Calculated properties

formula; symmetry; method; remark; formation energy [eV per atom]
Mg3ZnS2SeTe; Pm, monoclinic; DFT (r2SCAN); -; -1.30
CaPbHfZrO6; Cm, monoclinic; DFT (PBEsol); -; -2.96
CsBrI2; R-3m; DFT (LDA); doubtful: it includes the strain energy of another functional's geometry; -1.16
Ti2RuPtGa2; P-6m2, hexagonal; DFT (LDA); -; -0.70